Relaxed structures from a DFT study of these cases:
- an N vacancy with added 2 H near the interface of Si3N4 on Si(001)
- an N vacancy near the interface of Si3N4 on Si(001)

They can include metastable forms and reference structures, such as a clean host or a free molecule. Learned potentials proposed many of the starting structures, and made any amorphous part.

A periodic cell (H20N71Si163, charge -1), relaxed in r2SCAN:
254
Lattice="11.5491 0 0 0 11.5491 0 0.5542 0.4135 28.1478" pbc="T T T"
N 6.86 3.503 0.036
N 11.399 5.031 0.075
Si 6.584 8.91 0.064
H 0.08 6.005 0.232
N 6.606 10.592 0.192
N 4.03 3.94 0.467
N 4.17 0.172 0.605
Si 9.739 0.44 0.824
Si 9.931 4.542 0.971
Si 9.734 8.446 0.983
Si 2.47 3.465 1.147
Si 5.633 3.78 1.213
Si 2.817 7.717 1.337
Si 2.555 11.504 1.26
Si 5.658 11.377 1.445
Si 5.213 7.813 1.561
Si 9.981 2.361 2.225
Si 2.12 5.659 2.35
Si 9.774 6.369 2.379
Si 5.882 5.786 2.516
Si 9.636 10.186 2.496
Si 5.991 1.901 2.582
Si 2.161 9.624 2.593
Si 2.273 1.806 2.708
Si 5.715 9.647 2.959
Si 8.038 2.157 3.724
Si 0.182 6.046 3.711
Si 0.208 2.144 3.798
Si 7.873 6.04 3.774
Si 0.098 9.871 3.782
Si 3.961 5.761 3.895
Si 7.828 9.835 3.965
Si 4.147 1.926 4.063
Si 3.834 9.722 4.238
Si 0.182 4.103 5.121
Si 7.928 4.072 5.121
Si 0.163 0.218 5.201
Si 7.89 0.266 5.228
Si 0.163 7.916 5.154
Si 7.851 7.874 5.25
Si 4.042 3.921 5.311
Si 3.942 7.687 5.331
Si 3.999 0.117 5.5
Si 9.824 4.057 6.522
Si 9.803 0.179 6.604
Si 2.059 4.028 6.575
Si 6.017 4.031 6.565
Si 2.015 7.839 6.624
Si 5.925 7.833 6.606
Si 9.804 7.854 6.563
Si 2.008 0.199 6.696
Si 6.008 0.185 6.688
Si 9.804 2.151 7.921
Si 9.805 5.947 7.944
Si 5.97 2.147 7.983
Si 2.032 2.151 7.994
Si 2.047 5.929 7.971
Si 5.961 5.93 7.966
Si 2.059 9.764 7.98
Si 5.963 9.755 7.976
Si 9.796 9.769 7.953
Si 4.002 2.157 9.3
Si 7.901 2.155 9.319
Si 11.702 5.936 9.345
Si 4.002 5.959 9.293
Si 7.88 5.952 9.317
Si 7.874 9.743 9.342
Si 4.01 9.776 9.31
Si 11.677 2.155 9.354
Si 11.705 9.748 9.352
Si 4.007 0.188 10.599
Si 7.879 0.189 10.602
Si 11.706 0.178 10.625
Si 3.991 4.073 10.686
Si 7.871 4.072 10.718
Si 11.706 4.067 10.746
Si 7.86 7.825 10.743
Si 11.712 7.825 10.75
Si 4.004 7.851 10.704
Si 5.94 0.231 11.924
Si 2.091 0.216 11.957
Si 5.906 4.095 12.047
Si 9.787 11.678 11.961
Si 2.101 4.09 12.098
Si 9.787 4.082 12.092
Si 2.103 7.84 12.121
Si 5.907 7.836 12.105
Si 9.782 7.792 12.113
Si 5.87 2.137 13.313
Si 9.798 2.066 13.257
Si 2.062 9.867 13.327
Si 5.969 9.879 13.28
Si 2.132 2.116 13.355
Si 9.779 9.771 13.355
Si 2.126 5.944 13.601
Si 5.868 5.924 13.563
Si 9.785 5.928 13.597
Si 7.85 2.027 14.516
Si 11.71 2.04 14.593
Si 4.035 10.043 14.565
Si 7.852 9.75 14.688
Si 11.694 9.794 14.708
Si 4.01 2.227 14.788
Si 7.794 5.848 14.926
Si 11.748 5.937 14.986
Si 4.008 5.946 15.115
Si 7.837 11.74 15.926
Si 4.109 8.246 15.968
Si 11.631 11.74 16.014
Si 3.999 0.31 16.109
Si 7.837 3.735 16.07
Si 11.683 3.804 16.102
Si 7.766 7.872 16.155
Si 11.832 7.995 16.236
Si 3.975 3.838 16.578
H 9.594 9.776 17.163
Si 9.677 0.676 17.286
Si 9.762 3.162 17.297
Si 9.744 8.286 17.316
Si 1.986 0.271 17.388
Si 2.344 8.731 17.381
Si 6.005 11.757 17.381
Si 5.9 8.573 17.454
Si 6.14 3.225 17.644
Si 1.782 3.336 17.726
N 6.071 10.178 18.16
N 2.124 10.29 18.25
N 6.21 1.6 18.467
N 1.619 1.664 18.468
N 2.747 7.518 18.553
N 6.668 4.452 18.827
H 6.356 6.722 18.802
N 5.648 7.451 18.751
N 9.764 4.015 18.884
N 1.292 4.549 18.932
H 11.572 7.258 18.933
H 6.818 10.131 18.864
N 3.951 5.21 19.332
Si 4.162 6.914 19.399
N 11.179 9.872 19.413
Si 9.936 11.111 19.381
Si 1.35 7.413 19.564
Si 9.901 8.658 19.63
Si 8.172 4.154 19.661
H 7.864 0.332 19.815
Si 11.301 4.248 19.76
Si 1.277 10.184 19.797
Si 0.78 1.364 20.039
H 4.82 2.944 19.968
Si 5.308 4.325 19.971
N 8.822 9.978 20.105
N 10.672 0.83 20.213
Si 6.85 1.322 20.151
Si 2.444 4.956 20.217
H 10.06 1.616 20.398
N 7.633 2.777 20.623
N 0.46 2.911 20.628
N 1.671 8.788 20.59
N 1.726 6.381 20.816
N 1.619 11.564 20.806
H 4.038 10.21 20.896
N 9.363 7.735 21.016
H 6.188 8.772 20.963
N 8.376 5.1 21.104
N 4.165 7.174 21.183
N 10.951 5.05 21.284
H 6.538 5.638 21.448
N 6.01 0.643 21.527
N 5.733 5.021 21.494
Si 2.601 7.741 21.547
Si 8.391 9.197 21.601
N 3.07 4.377 21.733
Si 9.62 6.14 21.707
N 6.663 9.269 21.717
N 4.031 10.398 21.9
Si 11.231 3.452 22.033
Si 8.237 3.626 21.994
Si 4.302 5.655 22.145
Si 5.042 1.998 22.249
Si 2.718 11.508 22.225
N 3.25 1.583 22.322
N 9.73 2.764 22.333
Si 5.736 10.626 22.295
H 11.628 8.753 22.503
Si 2.555 3.082 22.777
H 11.054 11.526 22.822
N 11.344 7.966 23.075
N 2.445 8.076 23.136
N 0.844 3.011 23.18
N 8.997 9.524 23.245
N 9.322 6.404 23.445
N 7.981 3.814 23.714
Si 9.851 8.073 23.844
N 2.139 10.846 23.818
N 10.919 11.502 23.833
N 8.239 0.925 23.907
Si 9.095 2.408 23.88
N 4.262 5.894 23.863
Si 1.143 7.42 23.949
N 5.445 1.913 23.991
N 6.114 10.779 24.023
N 1.396 5.774 24.064
H 4.473 7.933 24.201
Si 9.254 11.065 24.207
N 3.106 3.495 24.344
Si 2.7 9.252 24.327
Si 6.615 0.825 24.535
H 0.627 5.252 24.471
Si 8.404 5.322 24.489
Si 2.858 5.167 24.711
N 4.326 8.799 24.711
Si 12.014 2.739 24.81
Si 0.835 11.531 24.785
N 7.053 6.289 24.893
N 10.297 2.527 25.022
Si 5.505 5.62 25.007
Si 4.47 2.762 25.112
N 1.438 8.421 25.347
Si 5.582 9.748 25.295
N 1.3 1.486 25.552
N 10.127 8.377 25.572
N 5.236 4.132 25.803
N 11.962 4.083 25.876
N 8.844 10.812 25.892
N 9.121 4.868 26.019
Si 10.325 3.712 26.224
N 11.926 10.702 26.162
N 6.606 0.951 26.274
N 7.005 8.818 26.308
Si 11.692 9.024 26.273
N 3.926 1.737 26.392
Si 6.773 7.056 26.45
Si 8.845 9.195 26.373
N 2.822 5.319 26.461
N 4.761 10.557 26.532
N 5.191 6.515 26.559
Si 5.038 0.609 27.032
Si 2.3 1.716 26.97
H 4.032 10.016 26.977
Si 1.419 4.578 27.139
Si 4.442 5.061 27.065
Si 8.032 11.897 27.089
H 10.287 3.233 27.605
Si 8.585 5.053 27.683
N 7.784 6.549 27.702
Si 12.014 11.06 27.841
N 9.06 1.313 27.933
N 2.036 3.19 27.952
N 11.621 9.233 28.044
N 2.042 11.88 28.023
H 7.752 2.948 28.134
H 8.387 7.276 28.079
H 2.991 8.317 28.055
N 8.864 8.952 28.08

A periodic cell (H20N71Si163, net moment 1 μB), relaxed in r2SCAN:
254
Lattice="11.5491 0 0 0 11.5491 0 0.5542 0.4135 28.1478" pbc="T T T"
N 6.857 3.514 0.028
N 11.399 5.029 0.068
Si 6.578 8.926 0.061
H 0.095 5.996 0.243
N 6.586 10.61 0.162
N 4.031 3.942 0.461
N 4.164 0.19 0.59
Si 9.731 0.445 0.813
Si 9.93 4.546 0.969
Si 9.73 8.452 0.978
Si 2.472 3.466 1.142
Si 5.634 3.789 1.211
Si 2.814 7.724 1.33
Si 2.551 11.511 1.251
Si 5.653 11.393 1.432
Si 5.21 7.822 1.554
Si 9.976 2.364 2.22
Si 2.12 5.664 2.345
Si 9.772 6.375 2.373
Si 5.881 5.796 2.512
Si 9.633 10.193 2.489
Si 5.989 1.91 2.578
Si 2.16 9.632 2.585
Si 2.269 1.809 2.704
Si 5.714 9.661 2.947
Si 8.035 2.162 3.722
Si 0.181 6.052 3.704
Si 0.204 2.148 3.793
Si 7.872 6.045 3.77
Si 0.096 9.879 3.775
Si 3.961 5.767 3.889
Si 7.825 9.843 3.959
Si 4.144 1.93 4.058
Si 3.834 9.73 4.23
Si 0.18 4.108 5.114
Si 7.926 4.077 5.116
Si 0.161 7.923 5.146
Si 0.161 0.223 5.197
Si 7.889 0.27 5.225
Si 7.85 7.881 5.243
Si 4.04 3.926 5.305
Si 3.942 7.695 5.323
Si 3.998 0.122 5.496
Si 9.822 4.062 6.518
Si 9.803 0.183 6.601
Si 2.057 4.034 6.568
Si 6.015 4.034 6.56
Si 2.014 7.846 6.617
Si 5.925 7.839 6.599
Si 9.803 7.86 6.556
Si 2.006 0.204 6.692
Si 6.007 0.189 6.684
Si 9.803 2.155 7.916
Si 9.804 5.952 7.938
Si 2.03 2.156 7.988
Si 5.969 2.151 7.979
Si 2.045 5.935 7.964
Si 5.96 5.934 7.96
Si 2.058 9.769 7.976
Si 5.963 9.758 7.973
Si 9.796 9.772 7.951
Si 4 2.161 9.294
Si 7.9 2.158 9.315
Si 11.676 2.159 9.349
Si 11.7 5.941 9.34
Si 4 5.963 9.286
Si 7.878 5.955 9.312
Si 7.874 9.745 9.339
Si 4.01 9.78 9.305
Si 11.706 9.751 9.351
Si 4.006 0.192 10.593
Si 7.879 0.192 10.599
Si 11.704 0.183 10.622
Si 3.989 4.078 10.678
Si 7.87 4.075 10.713
Si 11.703 4.071 10.742
Si 7.86 7.827 10.739
Si 11.71 7.827 10.749
Si 4.005 7.853 10.698
Si 5.939 0.234 11.919
Si 2.091 0.219 11.953
Si 5.905 4.097 12.04
Si 9.787 11.681 11.96
Si 2.1 4.093 12.091
Si 9.785 4.084 12.091
Si 2.105 7.842 12.117
Si 5.907 7.839 12.1
Si 9.779 7.796 12.113
Si 2.132 2.119 13.348
Si 5.873 2.139 13.307
Si 9.797 2.068 13.256
Si 2.06 9.869 13.321
Si 5.968 9.883 13.275
Si 9.776 9.775 13.356
Si 2.126 5.943 13.595
Si 5.87 5.924 13.559
Si 9.783 5.929 13.597
Si 7.848 2.032 14.516
Si 11.713 2.037 14.588
Si 4.034 10.043 14.559
Si 7.846 9.759 14.689
Si 11.694 9.79 14.703
Si 4.013 2.228 14.78
Si 7.793 5.851 14.928
Si 11.749 5.933 14.982
Si 4.01 5.949 15.107
Si 7.827 11.75 15.932
Si 4.11 8.246 15.963
Si 11.633 11.735 16.009
Si 3.994 0.311 16.101
Si 7.835 3.737 16.074
Si 11.685 3.8 16.098
Si 7.76 7.879 16.151
Si 11.832 7.989 16.231
Si 3.974 3.844 16.566
H 9.6 9.775 17.161
Si 9.679 0.674 17.278
Si 9.765 3.157 17.292
Si 9.742 8.284 17.304
Si 1.986 0.258 17.384
Si 2.345 8.712 17.378
Si 5.987 11.766 17.385
Si 5.895 8.581 17.454
Si 1.788 3.325 17.718
Si 6.128 3.254 17.652
N 6.061 10.188 18.168
N 2.132 10.275 18.248
N 6.17 1.625 18.485
N 1.625 1.653 18.469
N 2.752 7.489 18.547
N 5.649 7.452 18.75
N 6.707 4.49 18.817
H 6.374 6.74 18.807
N 9.781 3.994 18.892
N 1.312 4.535 18.933
H 11.575 7.226 18.93
H 6.827 10.14 18.85
N 3.98 5.178 19.351
Si 4.17 6.897 19.394
N 11.18 9.866 19.404
Si 9.944 11.107 19.368
Si 1.355 7.381 19.556
Si 9.898 8.655 19.614
Si 8.196 4.162 19.66
H 7.846 0.329 19.827
Si 11.319 4.241 19.759
Si 1.276 10.163 19.785
Si 0.78 1.356 20.031
Si 5.37 4.334 19.984
Si 6.844 1.337 20.131
N 8.821 9.982 20.093
N 10.675 0.825 20.211
Si 2.463 4.931 20.221
H 10.065 1.614 20.385
N 7.604 2.792 20.639
N 0.476 2.903 20.634
N 1.665 8.765 20.577
N 1.742 6.356 20.815
N 1.613 11.547 20.802
H 6.201 8.773 20.934
H 4.036 10.235 20.872
N 9.368 7.738 21.007
N 8.395 5.104 21.101
N 4.169 7.17 21.178
N 10.963 5.046 21.281
H 5.118 2.933 21.401
N 5.976 0.626 21.506
N 5.76 5.043 21.53
H 6.558 5.67 21.507
Si 2.6 7.729 21.541
Si 8.403 9.197 21.588
N 3.094 4.35 21.739
Si 9.637 6.146 21.706
N 6.669 9.264 21.697
N 4.022 10.39 21.883
Si 11.23 3.451 22.027
Si 8.25 3.64 21.995
Si 4.31 5.667 22.15
Si 2.682 11.467 22.219
N 3.221 1.561 22.338
Si 4.951 1.786 22.293
N 9.731 2.762 22.324
Si 5.73 10.587 22.288
H 11.625 8.752 22.495
Si 2.524 3.09 22.788
H 11.049 11.532 22.808
N 11.338 7.964 23.064
N 2.44 8.07 23.128
N 0.831 3.006 23.184
N 8.993 9.525 23.234
N 9.324 6.406 23.44
N 7.985 3.817 23.71
Si 9.848 8.075 23.841
N 2.125 10.834 23.805
N 10.914 11.508 23.818
N 8.236 0.926 23.876
N 5.464 1.967 23.932
Si 9.096 2.41 23.873
N 4.256 5.901 23.866
Si 1.135 7.415 23.941
N 6.09 10.795 24.006
N 1.389 5.769 24.058
H 4.47 7.928 24.202
Si 9.252 11.065 24.191
N 3.107 3.5 24.336
Si 2.693 9.24 24.325
Si 6.623 0.836 24.51
H 0.625 5.25 24.482
Si 8.405 5.327 24.488
Si 2.854 5.176 24.711
N 4.327 8.804 24.694
Si 11.999 2.733 24.816
Si 0.824 11.529 24.778
N 7.053 6.296 24.885
N 10.286 2.523 25.024
Si 5.506 5.629 25.005
Si 4.468 2.779 25.104
N 1.432 8.417 25.34
Si 5.58 9.749 25.292
N 1.301 1.482 25.536
N 10.121 8.385 25.565
N 5.24 4.135 25.794
N 11.957 4.079 25.874
N 8.831 10.82 25.871
N 9.12 4.873 26.015
N 6.597 0.97 26.239
Si 10.318 3.714 26.227
N 11.919 10.701 26.153
N 6.998 8.827 26.291
Si 11.687 9.023 26.27
N 3.927 1.728 26.355
Si 6.773 7.064 26.444
Si 8.838 9.205 26.365
N 2.821 5.32 26.455
N 4.755 10.564 26.518
N 5.192 6.518 26.552
Si 5.038 0.613 27.021
Si 2.302 1.714 26.956
H 4.042 10.017 26.983
Si 1.418 4.574 27.137
Si 4.442 5.065 27.063
Si 8.025 11.91 27.068
H 10.282 3.234 27.606
Si 8.585 5.063 27.682
N 7.788 6.562 27.692
Si 12.01 11.064 27.834
N 9.056 1.318 27.914
N 2.046 3.186 27.937
H 2.99 8.324 28.046
N 11.617 9.237 28.037
N 2.042 11.879 28.008
H 7.751 2.96 28.129
H 8.384 7.288 28.079
N 8.857 8.972 28.072

A periodic cell (H20N71Si163, charge +2, net moment 1 μB), relaxed in r2SCAN:
254
Lattice="11.5491 0 0 0 11.5491 0 0.5542 0.4135 28.1478" pbc="T T T"
N 6.855 3.517 0.026
N 11.392 5.037 0.068
Si 6.585 8.93 0.1
N 6.587 10.614 0.178
H 0.102 5.997 0.267
N 4.033 3.949 0.472
N 4.165 0.185 0.605
Si 9.737 0.444 0.836
Si 9.931 4.546 0.982
Si 9.733 8.446 0.996
Si 2.473 3.474 1.16
Si 5.639 3.791 1.221
Si 2.811 7.725 1.337
Si 2.551 11.512 1.27
Si 5.653 11.396 1.456
Si 5.206 7.816 1.57
Si 9.98 2.366 2.233
Si 2.118 5.666 2.354
Si 9.77 6.372 2.385
Si 5.885 5.792 2.524
Si 9.632 10.189 2.501
Si 5.992 1.913 2.59
Si 2.158 9.629 2.596
Si 2.27 1.811 2.715
Si 5.715 9.657 2.961
Si 8.038 2.16 3.731
Si 0.18 6.049 3.713
Si 0.206 2.147 3.804
Si 7.872 6.042 3.782
Si 0.096 9.876 3.785
Si 3.96 5.763 3.896
Si 7.825 9.839 3.97
Si 4.146 1.928 4.067
Si 3.831 9.724 4.24
Si 0.179 4.106 5.123
Si 7.927 4.074 5.125
Si 0.16 0.221 5.203
Si 7.889 0.268 5.231
Si 0.159 7.919 5.152
Si 4.04 3.923 5.312
Si 3.94 7.687 5.329
Si 7.849 7.877 5.252
Si 3.998 0.118 5.502
Si 9.823 4.056 6.525
Si 9.802 0.177 6.606
Si 2.057 4.029 6.572
Si 6.015 4.029 6.565
Si 2.012 7.838 6.62
Si 5.923 7.832 6.603
Si 9.802 7.854 6.562
Si 2.005 0.199 6.695
Si 6.007 0.184 6.687
Si 9.802 2.148 7.92
Si 9.803 5.947 7.942
Si 5.967 2.145 7.981
Si 2.028 2.151 7.99
Si 2.042 5.928 7.968
Si 5.959 5.929 7.962
Si 2.058 9.762 7.974
Si 5.962 9.752 7.972
Si 9.796 9.766 7.952
Si 7.897 2.15 9.315
Si 11.675 2.149 9.35
Si 3.998 2.154 9.293
Si 7.876 5.948 9.313
Si 11.698 5.931 9.342
Si 3.999 5.956 9.286
Si 7.872 9.737 9.336
Si 11.707 9.742 9.348
Si 4.009 9.773 9.302
Si 4.003 0.183 10.588
Si 7.876 0.181 10.595
Si 11.709 0.171 10.617
Si 3.984 4.07 10.676
Si 7.864 4.066 10.712
Si 11.693 4.06 10.741
Si 4.002 7.847 10.694
Si 7.859 7.82 10.736
Si 11.715 7.82 10.745
Si 5.935 0.222 11.912
Si 9.789 11.669 11.947
Si 2.092 0.204 11.952
Si 5.899 4.086 12.037
Si 2.091 4.084 12.081
Si 9.774 4.07 12.092
Si 2.108 7.837 12.117
Si 5.904 7.832 12.093
Si 9.782 7.787 12.101
Si 9.789 2.047 13.251
Si 2.122 2.111 13.333
Si 5.859 2.125 13.3
Si 9.788 9.766 13.339
Si 2.074 9.859 13.331
Si 5.957 9.873 13.27
Si 5.858 5.917 13.549
Si 2.119 5.931 13.584
Si 9.782 5.925 13.587
Si 7.835 2.001 14.506
Si 11.707 2.032 14.576
Si 4.043 10.027 14.585
Si 7.852 9.746 14.656
Si 11.698 9.784 14.698
Si 3.997 2.207 14.767
Si 7.785 5.854 14.908
Si 11.744 5.925 14.971
Si 3.998 5.931 15.093
Si 7.832 11.71 15.926
Si 7.878 3.734 16.031
Si 4.088 8.209 15.976
Si 11.65 11.732 15.999
Si 3.989 0.314 16.118
Si 11.701 3.797 16.084
Si 7.755 7.885 16.131
Si 11.83 7.978 16.223
Si 3.969 3.824 16.538
Si 9.685 0.698 17.243
H 9.612 9.803 17.183
Si 9.785 3.166 17.277
Si 9.732 8.304 17.266
Si 1.978 0.255 17.403
Si 5.9 8.553 17.433
Si 2.313 8.702 17.387
Si 6 11.741 17.376
Si 6.172 3.251 17.57
Si 1.792 3.325 17.711
N 6.057 10.174 18.191
N 2.068 10.263 18.279
N 6.229 1.577 18.496
N 1.634 1.657 18.488
N 2.723 7.472 18.553
N 6.701 4.428 18.818
N 5.603 7.52 18.794
N 9.785 3.993 18.888
N 1.31 4.545 18.923
H 11.535 7.245 18.995
H 5.409 10.143 18.978
N 3.971 5.171 19.332
H 6.428 7.19 19.283
Si 9.983 11.182 19.325
Si 4.14 6.899 19.392
N 11.107 9.882 19.544
Si 8.212 4.149 19.647
Si 1.344 7.368 19.582
Si 9.857 8.655 19.569
H 7.793 10.139 19.575
Si 11.322 4.253 19.756
Si 1.25 10.158 19.834
Si 5.372 4.411 19.939
Si 0.8 1.379 20.047
H 5.017 2.919 20.114
N 8.702 10.087 20.057
N 10.678 0.87 20.214
Si 6.413 1.691 20.216
Si 2.456 4.908 20.221
H 10.076 1.672 20.358
N 7.659 2.748 20.635
N 0.494 2.931 20.644
N 1.666 8.751 20.596
N 1.757 6.338 20.83
N 1.602 11.552 20.829
H 3.997 10.167 20.906
N 9.298 7.782 20.982
N 8.381 5.104 21.09
N 4.185 7.142 21.186
H 6.094 8.573 21.194
N 10.95 5.07 21.272
N 5.968 0.616 21.489
N 5.734 4.947 21.525
H 6.604 5.471 21.586
Si 2.608 7.711 21.56
N 3.116 4.313 21.721
Si 9.624 6.165 21.707
Si 8.376 9.168 21.668
N 6.652 9.264 21.696
N 4.017 10.384 21.901
Si 11.246 3.474 22.04
Si 8.283 3.637 22.005
Si 4.308 5.628 22.165
Si 2.679 11.468 22.244
N 3.243 1.568 22.329
Si 4.964 1.815 22.35
N 9.751 2.772 22.326
Si 5.707 10.576 22.324
H 11.63 8.779 22.544
Si 2.531 3.089 22.807
H 11.057 11.545 22.822
N 11.335 7.949 23.049
N 2.446 8.07 23.138
N 0.84 3.01 23.191
N 9.011 9.537 23.238
N 9.307 6.423 23.429
N 7.991 3.823 23.702
N 2.131 10.838 23.818
N 10.924 11.509 23.832
N 8.242 0.933 23.878
Si 9.107 2.414 23.883
N 4.266 5.889 23.865
Si 1.138 7.411 23.948
Si 9.864 8.072 23.867
N 5.479 1.968 23.967
N 6.091 10.806 24.015
N 1.398 5.762 24.054
H 4.472 7.916 24.226
Si 9.268 11.085 24.222
N 3.123 3.5 24.342
Si 2.698 9.239 24.343
Si 6.642 0.835 24.545
H 0.643 5.25 24.509
Si 8.403 5.332 24.501
Si 2.859 5.175 24.728
N 4.338 8.811 24.686
Si 12.008 2.738 24.831
Si 0.831 11.535 24.803
N 7.052 6.302 24.882
N 10.295 2.531 25.027
Si 5.509 5.632 25.022
Si 4.471 2.784 25.142
N 1.425 8.42 25.337
Si 5.588 9.745 25.316
N 1.313 1.488 25.544
N 10.12 8.393 25.571
N 5.245 4.142 25.811
N 11.964 4.089 25.877
N 8.83 10.824 25.88
N 9.123 4.877 26.013
Si 10.324 3.722 26.237
N 11.923 10.703 26.169
N 6.604 0.97 26.261
N 7 8.833 26.284
Si 11.692 9.027 26.293
N 3.931 1.728 26.372
Si 8.832 9.209 26.381
N 2.824 5.326 26.462
Si 6.774 7.075 26.452
N 4.748 10.569 26.519
N 5.191 6.528 26.551
Si 5.039 0.611 27.046
Si 2.304 1.717 26.98
H 4.057 10.014 27.009
Si 4.444 5.077 27.083
Si 8.032 11.913 27.098
Si 1.42 4.581 27.152
H 10.283 3.227 27.608
Si 8.587 5.064 27.692
N 7.795 6.566 27.686
N 9.072 1.321 27.922
N 2.049 3.193 27.944
Si 12.012 11.066 27.857
H 2.995 8.325 28.05
N 11.619 9.234 28.048
N 2.045 11.88 28.019
H 7.754 2.964 28.137
H 8.38 7.29 28.093
N 8.859 8.975 28.081
